Simulation summary

r2SCAN, against HSE06's band edges run on Ag₂Ga₂Se₃S (C2, No. 5), Pd_Ga finished: donor ionization energy = 1.37 eV, acceptor transition level relative to the valence band maximum = 0.94 eV, deepest defect level measured from the nearest band edge = 0.70 eV, defect luminescence band maximum = 0.64 eV, classical capture barrier height in the configuration coordinate diagram = 0.34 eV
r2SCAN+rVV10, against HSE06's band edges run on cinnabar (HgS) (P3221), interstitial Ni finished: donor ionization energy = 0.82 eV, deepest defect level measured from the nearest band edge = 0.82 eV
r2SCAN, against HSE06's band edges run on Ca2ZrO4 (Pbam), interstitial S finished: donor ionization energy = 3.16 eV, acceptor transition level relative to the valence band maximum = 3.39 eV, deepest defect level measured from the nearest band edge = 2.30 eV
r2SCAN, against HSE06's band edges run on Ca₂BiScO₆ (P2₁/c, No. 14), Agᵢ finished: donor ionization energy = 0.86 eV, deepest defect level measured from the nearest band edge = 1.68 eV, acceptor transition level relative to the valence band maximum = 2.87 eV